Simulation summary

With DFT-r2SCAN, we obtain for CsUOsO6 (Imma) a distance to the next valence band of its spin of 0.04 eV.
Calculations on FeLi4SbO6 (C2, no. 5) with r2SCAN+U yield a distance to the next valence band of its spin of 0.01 eV.
With r2SCAN+U, we obtain for CoMgLi2Cl6 (R3, no. 146) a distance to the next valence band of its spin of 0.06 eV.
Calculations on C24H20CuN14O6 (P-1, no. 2) with r2SCAN+rVV10 yield a distance to the next valence band of its spin of 0.05 eV and a distance to the valence top of the other spin of 0.07 eV.
Calculations on UCoRbN3 (P21/m, no. 11) with DFT-r2SCAN yield a distance to the next valence band of its spin of 0.11 eV.
Calculations on PdRb3O2 (Pnnm, no. 58) with r2SCAN+rVV10 yield a distance to the next valence band of its spin of 0.00 eV.
With DFT-r2SCAN, we obtain for Zr2PdAgF11 (C2/m, no. 12) a distance to the next valence band of its spin of 0.00 eV.
Calculations on FeRbCsBr4 (P-1, no. 2) with r2SCAN+U+rVV10 yield a distance to the next valence band of its spin of 0.01 eV.